Computed values

HSE06 run on TiPtHg [P4/nmm], +1.2% shear strain between [100] and [001] finished: minimum optical phonon frequency ω_min at the Γ point (imaginary modes negative) = 45.19 cm^-1
optB86b-vdW run on MgTaRh₂ [P4/mmm] (remark: doubtful: it includes the strain energy of another functional's geometry) finished: formation enthalpy = -0.5 eV/atom
r2SCAN run on Na₂Li₂CaP₂ [R3̄m] finished: unit-cell parameter a = 4.390 Å, lattice parameter c = 24.53 Å, density = 1.970 g/cm^3, mean nearest-neighbour distance = 2.729 Å, shortest P nearest-neighbour distance = 2.535 Å, maximum first-shell P–neighbour separation r_max = 2.535 Å
PBEsol run on AuAsO4 [I-4] finished: electron effective mass = 1.81 m0
PBEsol run on SrRuP [P4/nmm] finished: formation enthalpy = -0.9 eV/atom
PBEsol run on MgYNi₂P₂ [P3̄m1] finished: minimum optical phonon frequency ω_min at the Γ point (imaginary modes negative) = 71.28 cm^-1, phonon-induced electrical resistivity parallel to the basal plane at 300 K = 13.60 micro-ohm cm, 300 K lattice-scattering resistivity along c = 84.67 micro-ohm cm, electron-phonon coupling parameter = 0.291, electron mean free path at 300 K = 9.087 nm
AM05 run on Ba₂Br₅ [Ibam] finished: density of states N(E) averaged over approximately EF ± 0.4 eV = 0.200 states/eV per atom
rev-vdW-DF2 run on Cr3Mo2WB6 [C2], on the lattice of Ta3Mo2WB6 finished: density of states N(E) averaged over approximately EF ± 0.4 eV = 0.799 states/eV per atom
MACE-MPA-0 (machine-learned potential) run on LuMgPO [R-3m] finished: minimum optical phonon frequency ω_min at the Γ point (imaginary modes negative) = 77.73 cm^-1
PBEsol run on PtSn₃S₈ [R3̄m] finished: calculated energy gap = 0.9 eV
HSE06+D3(BJ) run on Co₂AsPO₈ [P1̄] finished: G_Hill = 67.28 GPa, Young's modulus E in the Hill approximation = 164.4 GPa, maximum zone-centre vibrational frequency of the computational cell = 805.0 cm^-1, formation energy referenced to the C2/m phases of CoAsO₄ and CoPO₄ = 5.887 meV per atom, Poisson's ratio from the Hill-averaged bulk and shear moduli = 0.222
PBEsol run on Hg₃Zn₂Se₅ [R3m] finished: bulk modulus B0 = 55 GPa